Mg₃HgSe₄ (R-3m)
functional: GGA-PBEsol
remark: doubtful: the gap is so narrow that the bands may be crossed or inverted
theoretical band gap: 0.1 eV

ScGaAl₂N₄ (P-42m), -4.5% [001] uniaxial strain, lateral dimensions fixed
functional: AM05
energy relative to the unstrained cell: 17.77 meV/atom
uniaxial stress, positive in tension: -10.96 GPa

YSc2InN (P4/mmm), +0.75% uniaxial strain along [110]
functional: HSE
volume: 19 Å³ per atom

Mg₂HfTiO₆ (R3)
functional: WC
theoretical band gap: 3.8 eV

YZn₂Ge (P4/mmm), +0.8% (001) biaxial strain
functional: r²SCAN
lowest optical phonon at the zone centre (negative if imaginary): 50.16 cm⁻¹

Nb₈In (Fmmm)
functional: r²SCAN+D3(BJ)
volume: 18 Å³ per atom

NaIrF₆ (R-3)
functional: r²SCAN
remark: doubtful: the run may have ended in a false, metastable or unconverged electronic or spin state
density of states within about 0.2 eV of the Fermi level: 0.681 states/eV per atom
spin polarisation near the Fermi level: -100 %

SrAlPd₂Ga (I-4m2), lattice parameters set to SrMgPd₂Ga values
functional: rVV10
density of states within about 0.2 eV of the Fermi level: 0.507 states/eV per atom